First-principles data

1. KOsTeO6 in P312: r2SCAN minimum Te–O interatomic distance 1.95 Å, minimum Os–O interatomic distance 1.96 Å, minimum K–O interatomic distance 2.74 Å
2. Ba2Bi2CuMgF14 in C2/c: r2SCAN minimum Cu–F interatomic distance 1.91 Å, minimum Mg–F interatomic distance 1.91 Å, minimum Bi–F interatomic distance 2.20 Å, minimum Ba–F interatomic distance 2.64 Å
3. LaHfNbN3 in P21/m: r2SCAN Nb 4d orbital occupancy per atom 3.4, band center ε_4d − EF of occupied Nb states -3.14 eV, N 2p orbital occupancy per atom 4.0, band center ε_2p − EF of occupied N states -4.13 eV
4. TlHoGeCl6 in P312: r2SCAN+rVV10 (remark: 4f levels left out) E above hull 46 meV/atom, density 3.99 g/cm3, ΔHf (incl. SOC) -1.749 eV per atom
5. ScCrTeO6 in P-31c: r2SCAN+U in-plane electron effective mass m*ab 1.3 mₑ, electron effective mass along the c axis 1.1 mₑ
6. BaPtGaAl2 in I4mm: r2SCAN average net Bader charge per Ba atom 1.22 e, average net Bader charge per Pt atom -2.70 e, average net Bader charge per Ga atom -1.18 e, average net Bader charge per Al atom 1.33 e
7. Ba3NiRu2O9 in P63/mmc: r2SCAN+U shifted to the HSE06 gap refractive index at 589 nm (E ⊥ c) 2.48, index of refraction for c-polarized light (589 nm) 2.70
8. Ba2MgThSe5 in Cmc21: r2SCAN+rVV10 ⟨V_Bader⟩(Ba) 27.1 Å^3, ⟨V_Bader⟩(Mg) 6.8 Å^3, ⟨V_Bader⟩(Th) 22.2 Å^3, ⟨V_Bader⟩(Se) 37.4 Å^3
9. Ni2CoSe6 in C2/m: r2SCAN+rVV10 imaginary part of the interband dielectric function at 3 eV 9.4, imaginary part of the interband dielectric function at 5 eV 4.8
10. YCoC2 in Amm2: r2SCAN DOS(EF) 0.35 per eV per atom
11. Y3ZnTe in C2/m: r2SCAN+rVV10 Fermi-level DOS projected onto Y 4d orbitals (per eV per Y atom) 0.71, Fermi-level DOS projected onto Zn 3d orbitals (per eV per Zn atom) 0.013, Fermi-level DOS projected onto Te 5s orbitals (per eV per Te atom) 0.009, Fermi-level DOS projected onto Te 5p orbitals (per eV per Te atom) 0.043
12. Ag2FeBr4 in I-42m: r2SCAN+U+rVV10 in-plane electron effective mass m*ab 0.60 mₑ, electron effective mass along the c axis 0.47 mₑ